First-principles data

rVV10 gives COTe in R3m a volume of 26 Å^3/atom.
r²SCAN+D3(BJ) predicts that monoclinic C₉H₁₀As₂ in P2₁, #4 has an enthalpy of formation of 0.1 eV/atom.
SevenNet-0 (machine-learned potential) predicts that tetragonal ordered MnAl₀.₅Ga₀.₅ in P4/mmm, #123 has a K0 of 108 GPa.
LDA predicts that CTe2 in Cmce (remark: doubtful: it relaxed to a cell whose proportions differ from the given one's by over 8%) has a min. optical phonon freq. at Γ (imag. as negative) of 46.89 cm^-1.
LDA+SOC predicts that orthorhombic Fe₂B₃ in Cmcm, #63 has a mean density of states in a window of roughly ±0.2 eV centred on EF of 0.832 states/eV per atom, a largest local magnetic moment (spin contribution) of 1.269 Bohr magnetons and a magnitude of the largest atomic orbital magnetic moment of 0.008 Bohr magnetons.
rev-vdW-DF2 predicts that orthorhombic AlInSe₃ in Cmc2₁, #36 (-1.5% biaxial strain in the (010) plane) has an energy difference ΔE with respect to the unstrained lattice of 3.875 meV per atom and an average in-plane normal stress (+ tensile, − compressive) of -1.589 GPa.
r²SCAN predicts that Cs3Tl2GaO6 in C2/m (+1.5% biaxial strain in the (010) plane) has an energy difference ΔE with respect to the unstrained lattice of 2.738 meV per atom and an average in-plane normal stress (+ tensile, − compressive) of 1.821 GPa.
r²SCAN predicts that tetragonal CoCaAs₂ in P4/nmm, #129 (at 6 GPa) has a mean density of states in a window of roughly ±0.2 eV centred on EF of 0.673 states/eV per atom.
optPBE-vdW predicts that Fe3CoPt4 in C2/m (remark: doubtful: it includes the strain energy of another functional's geometry) has an enthalpy of formation of -0.2 eV/atom.
vdW-DF2 gives triclinic ordered PdSi₂.₅Ge₀.₅P₂ in P1, #1 (-4.5% uniaxial strain along [010], other dimensions held) a calculated energy gap of 0.2 eV.
PBE0 predicts that orthorhombic BAlN₂ in Pca2₁, #29 has a calculated energy gap of 6.8 eV.
optPBE-vdW predicts that WRuNi2Ge2 in P4mm has a calculated energy gap of 0.0 eV.
r²SCAN+SOC predicts that hexagonal Fe₂SrO₆ in P6₃/mcm, #193 (remark: not the ground state) has a calculated energy gap of 0.9 eV.
PET-OMat-S+D3(BJ) (machine-learned potential) predicts that monoclinic ordered In₀.₅Ga₀.₅Cl₃ in C2, #5 has an enthalpy of formation of -1.4 eV/atom.
GGA-PBEsol gives monoclinic ordered Ga₀.₇₅Al₀.₁₂₅In₀.₁₂₅As₀.₈₇₅Sb₀.₁₂₅ in Cm, #8 (-1% uniaxial strain along [001]) an energy difference ΔE with respect to the unstrained lattice of 0.780 meV per atom and a uniaxial stress (tension positive) of -0.994 GPa.
GFN1-xTB (tight binding) gives trigonal WSSe in P3m1, #156 (+1.5% biaxial strain in the (0001) plane) (remark: doubtful: it relaxed to a cell whose proportions differ from the given one's by over 8%) a volume of 18 Å^3/atom.